Simulation summary

a-InGaZnO₄ obtained at a quenching rate of 3 K ps⁻¹, In atom (bonded to 5 O; 3.69 Å from the defect) at an O vacancy (charge +2; the missing O was bonded to 1 In, 1 Ga and 2 Zn; nearest metals Ga at 1.9 Å, In at 2.1 Å, Zn at 2.5 Å, Zn at 2.5 Å and In at 3.7 Å)
functional: DFT (r2SCAN)
remark: not checked against measurements; a learned potential made the glass; without the cell's charged background, about 0.2 eV higher per unit of positive charge; with the core hole its sign may differ
initial-state In 1s binding-energy shift (relative to its element's mean in the defect-free film): -0.01 eV
initial-state In 1s binding-energy shift (relative to the same atom without the defect): -0.04 eV